Calculated properties

TlBi2Te(001) slab (P4/mmm) by r2SCAN+rVV10 (remark: perhaps lowered by a distortion) → surface energy γ 0.39 J/m²
LiBiSn3Te5 (R3m) by DFT-HSE06 → net spin moment 0.00 μB per atom
Ru3AlSi2 (P4/mmm) by DFT-r2SCAN → shear modulus μ 119 GPa, Young's modulus (Y) 310 GPa
Sc5Ru3 (P6_3/mcm) by isotropic Eliashberg theory in r2SCAN → r2SCAN superconducting transition temperature from isotropic Eliashberg theory including any spin-orbit correction 2.2 K
ordered ZnSe0.8S0.2 (R3m) by perturbation theory (r2SCAN) → high-frequency dielectric constant ε_∞ used in the AMSET calculation 6.2
Lu2CoGa8 (P4/mmm) by DFT-r2SCAN → ΔH_f -0.46 eV/atom
Ca3Ga2O6 (R-3m), (10-14) surface by r2SCAN+rVV10 (remark: perhaps lowered by a distortion) → surface energy γ 1.25 J/m²
Sc8CoCu2(010) slab (C2/m) by DFT-r2SCAN → work function 3.48 eV
IrCuAl2 (Cmme) by DFT-r2SCAN → plasma energy ħω_p (r2SCAN) 1.93 eV, 300 K resistivity of 8-nm-wide square nanowires calculated with the r²SCAN functional 72.7 uOhm cm, electrical resistivity due to phonon scattering at 77 K, calculated with Ziman's formula and the r2SCAN functional 3.38 uOhm cm, Drude relaxation time at 300 K (r2SCAN) 52.4 fs, temperature coefficient of the phonon-limited resistivity at 300 K 0.386 % per K, ρ_max/ρ_min over crystal directions in r2SCAN 1.52
Sm6RuO12 (R-3) by DFT-r2SCAN → mean atomic volume 14.5 A^3/atom
NaTlNiF6 (P-31c) by r2SCAN+U → mean atomic volume 13.8 A^3/atom
Mg2Nb2VO8 (C2/c) by r2SCAN+U → ΔH_f -2.94 eV/atom
CaGa2S4 (Cccm), (011) surface by r2SCAN+rVV10 → ionization energy 6.79 eV
silver metagermanate (Ag2GeO3) (P2_12_12_1), temperature: 300 by DFT-HSE06 → lattice contribution to the thermal conductivity at 300 K, maximum over all directions (Boltzmann transport, HSE06) 1.37 W/(m K), mean lattice contribution to the thermal conductivity at 300 K with all elements monoisotopic (Boltzmann equation, HSE06) 1.16 W/(m K), HSE06-BTE ratio of four-phonon to total scattering for heat-conducting modes at T = 300 K 14.8 %, Λ at κ_cum/κ_L = 0.5 (HSE06 phonon BTE, 300 K) 8.2 nm, lattice thermal conductivity along the a axis at 300 K from the Boltzmann transport equation with HSE06 1.37 W/(m K), HSE06-BTE κ_l ∥ b at 300 K 0.91 W/(m K)
ScTi4N5 (C2/m) by isotropic Eliashberg theory in r2SCAN → isotropic Eliashberg T_c 5.9 K
Ti5VC5 (C2/m) by DFT-r2SCAN → plasma energy ħω_p (r2SCAN) 3.27 eV, 300 K resistivity of 8-nm-wide square nanowires calculated with the r²SCAN functional 49.0 uOhm cm, electrical resistivity due to phonon scattering at 77 K, calculated with Ziman's formula and the r2SCAN functional 1.95 uOhm cm, Drude relaxation time at 300 K (r2SCAN) 13.9 fs, temperature coefficient of the phonon-limited resistivity at 300 K 0.493 % per K, ρ_max/ρ_min over crystal directions in r2SCAN 1.26